According to DD-r2SCAN, a H_i-O_i pair in β-gallium oxide (space group C2/m, no. 12) (net spin 0 μB at charge +1 and 1 μB at charge 0) (remark: a lower electronic state was found; one charge is never the lowest (negative U); one vibration describes it poorly; from an extrapolated curve; such barriers missed their lab check, and real ones can be far lower) has a classical barrier to electron trapping by the defect in charge state +1, from configuration-coordinate curves of 0.70 eV and an activation barrier for capture of an electron at charge +1, Marcus model of 0.41 eV.

According to r2SCAN+rVV10 + transition-state theory with a kT/h prefactor, a Si dangling bond (backed by two O and one Si) near the interface of SiO2 on Si(110) (1.4 Å into the amorphous SiO2 from interface 1, total charge 0, reaction: among the atoms of Si• + H2S, a step that breaks S-H and forms Si-H) (remark: one path at one site in one model; a more direct path may be much lower; the products have a lower arrangement; not checked against measurements) has a log10 of the reverse-reaction rate per second with zero-point vibrational energy correction, 125 °C of 9.4 and a log10 of the reverse-reaction rate per second with zero-point vibrational energy correction, 400 °C of 11.0.

According to PBEsol on HSE06 geometries, C on O's site next to interstitial K in α-quartz SiO2 (space group P3221) (charge +1, spin 1, about C1 symmetry, nucleus: O with 2 Si at 1.62 to 1.63 Å and 1 K at 3.21 Å, 2.74 Å from the atom with the most spin) has an isotropic part of the ¹⁷O hyperfine tensor of -12.8 MHz, an axial component of the ¹⁷O hyperfine tensor, (A∥ − A_iso)/2 of -1.87 MHz, a ¹⁷O quadrupolar coupling constant CQ of -4.94 MHz and a net spin within the atom's Voronoi cell of 0.034 electrons.

At the r2SCAN level, monolayer AlInS3 in the α-In2Se3 structure with atomic sequence S–Al–S–In–S from bottom to top (the polar form is the one with its fourfold metal below, in the reversed form with its fourfold metal above, on the polar form's lattice) (remark: not checked against measurements) shows a relative energy with respect to the polar structure of 316.70 meV per 5-atom cell and an electric potential of the vacuum above relative to the vacuum below of 1.777 V.

At the LAK on r2SCAN geometries level, a Ga atom (neighbours O at 1.81, 1.82 and 1.86 Å; nearest metal Ga at 2.85 Å; 1.35 Å from the defect) at an O vacancy with one H 3.4 Å away (charge 0; as H on metal; the missing O was bonded to 2 Ga and 1 Zn; the metals nearest to the vacant site are Ga at 1.3 Å, Ga at 2.0 Å, Zn at 2.6 Å, Zn at 3.1 Å and Zn at 3.4 Å) in amorphous In-Ga-Zn-O (In:Ga:Zn = 1:1:2) (remark: a learned potential made the glass; this form is never the stable one in HSE06) shows a local s spin magnetization inside the PAW sphere of 0.019 electrons, an atomic p spin population (PAW sphere) of 0.052 electrons and a d component of the site-projected spin magnetisation (PAW sphere) of 0.017 electrons.

At the PBEsol ΔSCF on r2SCAN geometries level, a N_As-Se_As pair in gallium arsenide (GaAs) (charge +1, atom: Se with 4 Ga at 2.54 to 2.65 Å, part of the defect) (remark: such values missed their lab check, which had only other elements; one k-point can split like atoms by about 0.3 eV) shows a Se 3d BE shift referenced to the selenium-on-arsenic defect with charge +1 of -0.08 eV.

At the HSE06 level, interstitial O atom in the vicinity of the a-HfO2/a-InGaZnO4 interface (3.2 Å into the amorphous HfO2 from interface 2, bonded to 1 Hf + 1 O at charge +2, bonded to 1 Ga + 2 In + 1 Zn at charge -2) (remark: one site in one model; a metastable level; the glass itself may hold the carrier; the defect moves or rebonds away from this site; not converged with the cell's size; its depth differs with its charge; this method missed its lab check) shows an ε(-1/-2) − E_VBM, a-InGaZnO4 of 0.86 eV, a trap depth below the conduction band of amorphous InGaZnO4, -1/-2 transition of 1.76 eV, an ε(-1/-2) − E_VBM, a-HfO2 of 0.36 eV and a trap depth below the conduction band of amorphous HfO2, -1/-2 transition of 5.19 eV.

According to PBEsol, antipolar orthorhombic (Pbca) Hf0.5Zr0.5O2 with Mg on 6.25% of the cation sites and Ta on 12.5% of the cation sites (stress-free, one quasi-random Hf13Zr13Ta4Mg2O64 cell) (remark: not checked against measurements) has an E − E_Pca2_1 of -9.4 meV per formula unit.

At the PBE0-D3(BJ)/SMD//B3LYP-D4 level, the oxidation of the Si–Si bond in the silicon cluster model Si(OH)3-Si(SiH3)3 by HO2⁻ in aqueous solution (3 further explicit waters, etchant at 1 mol/L, multistep oxidation) (remark: this method missed its lab check; the change with temperature is unreliable) shows a per-bond log10 TST rate (rate in s⁻¹) for 1 M etchant at T = 80 °C of 5.3.

At the rev-vdW-DF2//r2SCAN+rVV10 level, the reaction N-SiH2Cl* + H → N-SiH2* + HCl (ligand's removal by a hydrogen atom; following N-H* + SiH2Cl2 → N-SiH2Cl* + HCl; the grafted Si is bonded to one NH of the surface) on β-Si3N4(0001) with 6.0 NH2 and 6.0 NH per nm² (1.50 nm² cell) (remark: not checked against measurements; a lower path may exist) shows an Ea (relative to the adsorbed state) of 0.54 eV, an ETS relative to separated reactants of 0.35 eV, a reverse activation energy from the adsorbed products of 0.27 eV and an overall reaction barrier, maximum energy rise from any state to a subsequent state, including product desorption of 0.54 eV.

At the HSE06 on r2SCAN geometries level, an O atom (bonded to 4 In; 3.58 Å from the defect) at interstitial H (charge +1; as a hydroxyl; nearest metals In at 2.6 Å, In at 2.7 Å, In at 2.7 Å, In at 2.9 Å and In at 2.9 Å) in amorphous In2O3 (remark: such values missed their lab check; a learned potential made the glass) shows a C_Q (e²qQ/h) of ¹⁷O of 1.35 MHz.

According to HSE06, Ga_Hf near the a-HfO2/a-InGa3Zn2O8 interface (1.5 Å into the amorphous HfO2 from interface 2, at a site bonded to 6 O) (remark: one site in one model; shallow levels aren't counted) has a stable charge state q at EF = EV (amorphous InGa3Zn2O8) of 1 e and a defect charge state with the Fermi level at the conduction band edge of amorphous InGa3Zn2O8 of -1 e.

At the r2SCAN+rVV10 level, WF6 adsorbed on bare amorphous HfO2 (coverage 0.84 per nm², intact) (remark: not checked against measurements; one small patch, and a learned potential made the glass; at best metastable, as a reacted form is lower in r2SCAN+rVV10; a bond of the surface opens) shows an adsorption energy, defined as E(adsorbate/surface) − E(surface) − E(free adsorbate) of -2.80 eV.

According to ωB97M-V/SMD//B3LYP-D4 with no outer waters, the aqueous conversion of [Pd(C2H4NO2)2] (square planar, singlet, ligand bound by 2 amine N and 2 carboxyl O) to [Pd(C2H4NO2)2(H2O)] (square planar, singlet, ligand bound by 2 amine N and 1 carboxyl O) (balanced by liquid water; ligand, in any protonation state: glycinate) (remark: not checked against measurements) has a standard Gibbs energy change (ΔG°, 25 °C) of 36.1 kJ/mol.

According to PBE0-D3(BJ)//ωB97X-D3(BJ), the gas-phase dissociative electron attachment e⁻ + Mg(EtCp)(OH) → Mg(EtCp) + OH⁻ (remark: not checked against measurements) has a 0 K thermochemical threshold energy of 2.86 eV.

At the LAK on r2SCAN geometries level, an O atom (bonded to 2 In and 1 Ga; 3.95 Å from the defect) at an O vacancy with one H 4.1 Å away (charge -1; as H on metal; the missing O was bonded to 3 In and 1 Ga; the metals nearest to the vacant site are In at 1.6 Å, In at 1.7 Å, In at 2.5 Å, In at 3.3 Å and In at 3.4 Å) in amorphous In-Ga-Zn-O (In:Ga:Zn = 4:1:1) (remark: such values missed their lab check; a learned potential made the glass; it may ionize in a larger cell; metals trap two of the electrons, and in HSE06 such forms are almost never as stable as charge +1) shows a C_Q (e²qQ/h) of ¹⁷O of 3.98 MHz.